We ran r²SCAN+rVV10 on AgSn2SbTe4 (P2/m) and found that its zz component of the Ag electric-field-gradient tensor in its principal axis system is 0.32 ×10²¹ V/m², its Ag-site field-gradient asymmetry parameter is 0.87, its zz component of the Sb electric-field-gradient tensor in its principal axis system is -1.48 ×10²¹ V/m², its Sb-site field-gradient asymmetry parameter is 0.20, its abs(C<sub>Q</sub>) for Sb is 19.4 MHz and its highest Sb NQR frequency is 5.78 MHz.